crystal  space group  system  theory  bulk modulus [GPa]
Ag₁₂Zn₃Sn  P4/mmm  -  PET-OMAD-S (machine-learned potential)  105
TaCo₄Si₅  P4/mmm  in the unit cell of TaCo₄Al₅  PBEsol  152
Fe₁₂Mn₃Ni  Pm-3m  -  PET-OMat-S (machine-learned potential)  164
Ti₇Pb₄  R-3m  -  MACE-MPA-0 (machine-learned potential)  86
IrCu4Ag  P3m1  -  PBEsol  185
Hg₂CdSTe₂  I-4m2  -  PET-MAD-S 1.6 (machine-learned potential)  43
CaTiN2  Pmmn  -  r2SCAN  130
ScAuHg  P4/mmm  -  PBEsol  108